PBEsol + non-self-consistent spin-orbit coupling on rescaled r2SCAN geometries run on hexagonal Pd2Si (P-62m), isolated [0001] nanowire with a diameter of 0.96 nm, made, 18-atom Pd12Si6 repeat unit, axial transport at 300 K (remark: not checked against measurements) finished: ballistic conductance (Fermi level shifted by -0.2 eV) = 5.58 G₀, ballistic conductance (Fermi level shifted by -0.1 eV) = 6.56 G₀, ballistic conductance (Fermi level shifted by +0.1 eV) = 5.22 G₀, ballistic conductance (Fermi level shifted by +0.2 eV) = 5.05 G₀